According to r²SCAN+rVV10, NiPS (Pbcn) has a formation energy from the elements of -0.46 eV per atom.

According to r²SCAN+rVV10, BiMg (P2<sub>1</sub>2<sub>1</sub>2<sub>1</sub>) has a formation energy from the elements of -0.19 eV per atom.

At the r²SCAN level, CsNa(BH4)2 (R-3m) shows a formation energy from the elements of -0.41 eV per atom.

At the r²SCAN level, cubic Laves phase Pt<sub>2</sub>Na shows a formation energy from the elements of -0.44 eV per atom.

At the r²SCAN level, Ba2Ag8S7 (Pmn21) shows a formation energy from the elements of -0.69 eV per atom.

At the r²SCAN level, Ir<sub>3</sub>Rh<sub>12</sub>Mn (P4/mmm) shows a formation energy from the elements of -0.06 eV per atom.

At the r²SCAN level, Zn<sub>5</sub>Au<sub>2</sub>Ru (I4/mmm) shows a formation energy from the elements of -0.17 eV per atom.

According to r²SCAN, lanthanum tantalum oxynitride (LaTaON<sub>2</sub>) (P1) has a formation energy from the elements of -2.25 eV per atom.

At the r²SCAN level, LiPuBi (P63/mmc) shows a formation energy from the elements of -0.70 eV per atom.

At the r²SCAN+U+rVV10 level, CrTlCs<sub>2</sub>Br<sub>6</sub> (Fm-3m) shows a formation energy from the elements of -1.44 eV per atom.

According to r²SCAN+U, Ca2CeWO6 (R-3) has a formation energy from the elements of -3.05 eV per atom.

According to r²SCAN, Ga<sub>4</sub>CuPtSc<sub>2</sub> (Amm2) has a formation energy from the elements of -0.74 eV per atom.

According to r²SCAN, Sn<sub>2</sub>Au<sub>6</sub>Si (P2<sub>1</sub>/c) has a formation energy from the elements of 0.03 eV per atom.

At the r²SCAN level, La2RhPt3Al4 (P-4m2) shows a formation energy from the elements of -1.16 eV per atom.

According to r²SCAN, ScMnKS<sub>3</sub> (Cmcm) has a formation energy from the elements of -1.71 eV per atom.

According to r²SCAN, BaAgIn2 (R3m) has a formation energy from the elements of -0.41 eV per atom.